Computed values

We ran optB88-vdW on TlCs3F4 (R3m) (-1% biaxial strain in the (0001) plane) and found that its calculated smallest valence-to-conduction band gap at the same k-point is 4.746 eV.
When ScOI (C2/m) is calculated with MACE-MPA-0+D3(BJ) (machine-learned potential), the ΔEf is -2.9 eV per atom.